{"formula": "MgIn2Te4 (magnesium indium telluride)", "sg": "I-42m, tetragonal", "xc": "r2SCAN+rVV10", "remark": "without LO-TO splitting", "highest zone-center phonon [cm-1]": 258}
{"formula": "CaZn2As2", "sg": "P-3m1, trigonal", "xc": "r2SCAN meta-GGA", "hole mass in the heaviest direction [mₑ]": 0.59, "holes' distance to the next band at their edge [eV]": 0.00, "electrons' least distance to the next band, among the states near their edge [eV]": 0.67, "holes' least distance to the next band, among the states near their edge [eV]": 0.00, "mean mass of the heavier carrier [mₑ]": 0.33}